DFT results

| Compound | Space group | Functional | Calculated energy gap [eV] | experiment |
|---|---|---|---|---|
| barium calcium copper oxide (BaCaCu2O4) | P4/mmm, #123 | r²SCAN+U | 0.66 | - |
| beta-NaFeO2-type LiInSe2 | - | an optimally tuned hybrid with spin-orbit coupling | 3.12 | band gap 2.83 eV (298 K) |